Within r²SCAN+rVV10, 1,3-diisopropylimidazol-2-ylidene adsorbed on amorphous SiO2 with 4.1 OH per nm² (1.45 nm² cell) (remark: not checked against measurements; one patch of a glass that a learned potential made; the slab has a lower form) is found to have an adsorption energy of the intact molecule, negative when bound of -1.64 eV.